With ωB97M-V/SMD//B3LYP-D4, we obtain for the first intermediate in the aqueous cleavage of the Si-O bond of Si(NH2)2(OH)-OSiH3 (a cluster model of silicon oxynitride) by HF2⁻ (3 further explicit waters, etchant at 1 mol/L, associative path; at this point: adduct) a Wiberg bond order between the central Si and the leaving O of 0.66, an intrinsic atomic orbital partial charge on the central silicon atom of 1.85 e, a q_IAO(leaving O) of -1.03 e and a WBI of the newly formed Si–F bond of 0.49.
Calculations on the second transition state in the aqueous cleavage of the Si-O bond of SiH(OSiH3)2-OSiH3 (a cluster model of hydrogen silsesquioxane) by F⁻ (3 further explicit waters, etchant at 1 mol/L, associative path; at this point: Si-O breaks) with ωB97M-V/SMD//B3LYP-D4 yield a Wiberg bond order between the central Si and the leaving O of 0.14, an intrinsic atomic orbital partial charge on the central silicon atom of 1.71 e and a q_IAO(leaving O) of -1.04 e.